First-principles data

At the HSE06 level, a (001)-oriented film of Zn2Cu2Au2Pd (slab thickness of about 12 Å, surface indexed in the ordered cell) (remark: doubtful) shows a work function of 4.4 eV. At the AM05 level, the (101) surface of Cs2GeCl4Br2 in I4/mmm (11.9 Å film) shows an electron affinity of 4.3 eV. At the r2SCAN+SOC level, P substituting for Se (3-fold site) in Pt4CuSe8 in R-3m (1 in 16) (remark: doubtful: it includes the strain energy of another functional's geometry) shows a substitution energy of 0.6 eV. According to HISS, the (100) surface plane of NiPd2F8 in C2/m (4.5 Å thick layer) (remark: not the ground state) has a calculated band gap of 0.0 eV. According to r²SCAN, the (010) surface plane of ordered Sn0.5Ge0.25Si0.25 in Ama2 (hydrogen-terminated film, 12.1 Å thick) has a calculated smallest direct gap of 0.320 eV. At the PET-OMat-S (machine-learned potential) level, the (11-20) surface plane of PtCo in R3m (4.0 Å thick layer) shows a surface energy of 2.1 J/m². At the HISS level, Al9CaSr2 in R-3m shows a density of states within about 0.4 eV of the Fermi level of 0.325 states/eV per atom. According to PBEsol, NbTa2Hf2C5 in I4/mmm (remark: without LO-TO splitting) has a highest zone-center phonon of 653 cm⁻¹.